Computed values

[HSE06 on r²SCAN+rVV10 geometries] polar orthorhombic (Pca21) ZrO2 with La on 6.25% of the cation sites and compensating vacancies on 1.56% of the O sites, (001) film at -3% biaxial strain, one quasi-random Zr30La2O63 cell, uniform polarization reversal through the tetragonal structure (remark: not checked against measurements; the tetragonal structure is distorted; the reversed state isn't stable): Eb to reach the tetragonal phase = 39.3 meV per formula unit